Simulation summary

[r²SCAN + defect scattering theory] Al3Li [Pm-3m], off-center Cl on Li's site (remark: not checked against measurements): specific residual resistivity (dilute limit) = 9.12 μΩ cm per at.%
[DD-RSH-CAM] c-BAs, gallium replacing boron (Ga_B): only stable charge state = 0.00 e
[LAK ΔSCF on r²SCAN geometries] amorphous indium gallium zinc oxide with an atomic ratio of In:Ga:Zn = 1:3:2, O atom (neighbours Ga at 1.85 Å (which has 4 O), Zn at 1.90 Å (4 O), Ga at 2.09 Å (5 O); 3.48 Å from the defect) at an O vacancy (charge +2; the missing O was bonded to 3 Ga; nearest metals Ga at 1.7 Å, Ga at 1.9 Å, Zn at 3.1 Å, Zn at 3.3 Å and Ga at 3.4 Å) (remark: not checked against measurements; a learned potential made the glass; includes a lasting rearrangement of the glass; without the cell's charged background, about 0.2 eV higher per unit of positive charge): oxygen 1s core-level binding energy minus its mean value in the film without defects = -0.53 eV
[HSE06-D3//r²SCAN+rVV10] AlMe2Cl adsorbed on GaAs(110), with one OH on each top Ga and one H on each top As, coverage 0.74 per nm², reacted: AlC2H8OCl (with H2O from the surface, on Ga) (remark: not checked against measurements; counts from the monomer, though the vapour can be largely dimers; the surface is metastable, as it has a lower form; other products may be lower): reactive adsorption energy relative to the gas-phase molecule (negative = exothermic) = -2.24 eV
[DFT (LDA)] perovskite-phase SrHfO3 with Y occupying 1 of the Hf sites and F occupying 1 of the O sites in 8 formula units, lowest arrangement found, stress-free, space group P1, pseudocubic axes a ≤ b ≤ c, single domain at 0 K and fixed strain (remark: the same calculation in r2SCAN+rVV10 missed its lab check): average static dielectric constant = 26.8, a-axis static dielectric constant = 30.0, zero-frequency dielectric constant for E ∥ b = 25.0, total (ionic + electronic) dielectric constant in the c direction = 25.5
[scalar-relativistic r²SCAN] free pair of neutral tin atoms, lowest electronic state found, spin-unrestricted: net number of unpaired spins at a separation of 0.35 Å = 0.00, net number of unpaired spins at a separation of 0.4 Å = 0.00, net number of unpaired spins at a separation of 0.45 Å = 0.00, net number of unpaired spins at a separation of 0.5 Å = 2, net number of unpaired spins at a separation of 0.6 Å = 2, net number of unpaired spins at a separation of 0.7 Å = 2
[r²SCAN+rVV10] polar orthorhombic (Pca21) ZrO2 with Ni on 6.25% of the cation sites and compensating vacancies on 3.12% of the O sites, stress-free, one quasi-random Zr30Ni2O62 cell, uniform polarization reversal through the tetragonal structure (remark: this method missed its lab check; real films switch at far lower fields): intrinsic Ec from the steepest slope of the path (forward) = 6.6 MV/cm, backward-switching intrinsic Ec, from the steepest gradient of the energy–polarization path = 6.2 MV/cm
[rev-vdW-DF2] one Zr atom on free-standing monolayer 1H-NbS2 with one S vacancy in the upper face, where it lands from below: atoms-in-molecules (AIM) charge on Zr = 1.60 e, Hirshfeld magnetic moment of Zr = 0.00 Bohr magnetons, total spin moment M_tot = 0 Bohr magnetons, minimum Zr–S distance = 2.33 Å, minimum Zr–Nb distance = 3.13 Å
[r²SCAN ΔSCF] amorphous indium gallium zinc oxide with an atomic ratio of In:Ga:Zn = 1:2:1, O atom (of a hydroxyl; neighbours Zn at 1.94 Å (which has 4 O), Ga at 1.96 Å (5 O), Zn at 2.23 Å (5 O); H at 0.978 Å; 0.98 Å from the defect) at interstitial H (charge +1; as a hydroxyl; nearest metals Ga at 2.3 Å, Zn at 2.4 Å, Ga at 2.5 Å, Zn at 2.7 Å and Ga at 2.9 Å) (remark: a learned potential made the glass; without the cell's charged background, about 0.2 eV higher per unit of positive charge): oxygen 1s core-level binding energy minus its mean value in the film without defects = 1.93 eV
[r²SCAN with HSE06 band edges] ZrO2 [P42/nmc], C on O's site, in the growth that favours it most, with chemical potentials relative to the elements of 0 eV for C and -4.58 eV for O (remark: not checked against measurements): defect formation energy of the -1 charge state for EF at the valence band edge = 7.34 eV, defect formation energy of the -2 charge state for EF at the valence band edge = 10.04 eV
[DFT (r2SCAN)] AlAs [F-43m], intrinsic stacking fault on (111), under 2% tensile biaxial strain in the plane (remark: not checked against measurements): fault energy per unit area = 37.3 mJ/m²
[rev-vdW-DF2] dissociation of adsorbed Mo(CH2CHCH2)2 into adsorbed Mo(CH2CHCH2)(CH2CHCH) and H on Mo(110): length of the breaking C-H bond in the transition state = 1.68 Å, TS imaginary mode frequency with a frozen slab (absolute value) = 975 cm⁻¹, net Bader charge of the adsorbate at the transition state = -2.15 e, zero-point energy correction to the forward activation energy = -0.15 eV
[rev-vdW-DF2//r²SCAN+rVV10] otherwise H-terminated GaN(0001)-(2×2) with N adatoms, reaction SiH3* + H* → SiH4(g) (recombinative desorption) at an adatom and the nearest rest atom (N-SiH3 and Ga-H), 1.05 nm² cell (remark: r2SCAN+rVV10 missed its lab check on barriers): activation barrier = 2.83 eV, reverse activation energy from the adsorbed products = 0.02 eV, overall energy barrier including desorption (largest rise from any state to a later one) = 3.27 eV
[rev-vdW-DF2] Al-terminated Al3Ta(110) with an adsorbed Cl atom (remark: this method missed its lab check on binding energies): G_ads (harmonic), 10 Pa, 200 °C = -2.92 eV, G_ads (harmonic), 10 Pa, 300 °C = -2.72 eV, G_ads (harmonic), 10 Pa, 400 °C = -2.52 eV
[r²SCAN+rVV10] B(OiPr)3 adsorbed on hydroxylated α-Al2O3(0001), with 15.3 bridging OH per nm², coverage 0.73 per nm², intact: net Bader charge of the adsorbate = 0.00 e, vacuum level shift upon adsorption = -0.12 eV
[r²SCAN on r²SCAN+rVV10 geometries] α-cristobalite SiO2(101) with 4.9 single silanols per nm², C atom (in C4H11N2, which has no bond to the surface; bonded to 2 N and C) of reacted N,N'-dimethylacetamidine (turned into C4H11N2 (with H from the slab, with no bond to the surface)), coverage 0.61 per nm² (remark: other products may be lower): ground-state Bader charge of C = 1.26 e
[PBEsol ΔSCF on r²SCAN+rVV10 geometries] bare, unpassivated (110) RuAl, N atom (bonded to 2 C and Zr, and to Ru of the surface; one of 2 alike) of intact adsorbed Zr(NMe2)4, coverage 1.00 per nm² (remark: its lab check passed, but had no case like this): nitrogen 1s electron binding energy below the Fermi level after calibration against a single experimental peak = 398.65 eV
[RPBE//rev-vdW-DF2] SiF2I2 adsorbed on the Si-terminated NbSi2(10-12) surface (remark: the same calculation in rev-vdW-DF2 missed its lab check): adsorption energy E_ads (negative = bound) = 0.30 eV, formation energy referenced to gas-phase HF, SiH4, HI and H2 = -3.07 eV
[ωB97X-D3(BJ)] gaseous Zr(OH)⁺, triplet, cation of: hydroxozirconium: q_Hirshfeld(Zr) = 1.06 e, net Hirshfeld charge of the hydroxide ligand = -0.06 e, unpaired spin population on zirconium from Hirshfeld analysis = 1.98, OH ligand Hirshfeld spin population = 0.02
[B2GP-PLYP-D3(BJ)//ωB97X-D3(BJ)] gas-phase dissociative ionization e⁻ + SiH3(hmds) → SiH3 + hmds⁺ (rearranged) + 2 e⁻, hmds: bis(trimethylsilyl)amido (remark: not checked against measurements): thermochemical threshold at 0 K = 10.16 eV
[r²SCAN+rVV10] organosilicate glass (SiCOH) with one methyl group to three Si (modelled as Si30C10O55H30), reaction Si-O + HCl → Si-Cl + H-O of one molecule with one Si-O bond, at one 1.65 Å bond picked for a low transition state, with the attacked Si bonded to 3 O and 1 C, and the leaving O to 2 Si at an angle of 122° to the bond, in the product (remark: the glass is a bond-switching model): separation between the Si under attack and the departing O = 4.04 Å, separation between the Si under attack and the incoming molecule's Cl = 2.07 Å, interatomic distance between the reacting molecule's Cl and the migrating H = 2.12 Å, leaving O–transferred H separation = 0.97 Å
[optB88-vdW//rev-vdW-DF2] surface decomposition of SiClI2* to SiI2* + Cl* on the Si termination of Mo3Si(110) (remark: the same calculation in rev-vdW-DF2 missed its lab check): energy barrier for the surface reaction from the adsorbed initial state = 0.61 eV
[HSE06 on r²SCAN geometries] amorphous indium gallium zinc oxide with an atomic ratio of In:Ga:Zn = 2:1:1, O atom (bonded to 3 In and 1 Ga; 3.42 Å from the defect) at an O vacancy holding one H (charge +1; as H on metal; the missing O was bonded to 2 In and 2 Zn; nearest metals Zn at 2.0 Å, In at 2.2 Å, In at 2.2 Å, Zn at 2.5 Å and Zn at 3.5 Å) (remark: such values missed their lab check; a learned potential made the glass): ¹⁷O quadrupole coupling C_Q (eQV_zz/h) = -3.53 MHz
[ωB97X-D3(BJ)] gaseous Nb(OMe)2⁺, triplet, cation of: dimethoxoniobium: central atom–ligand distance d(Nb–O) = 1.847 Å, ∠O–Nb–O = 180 °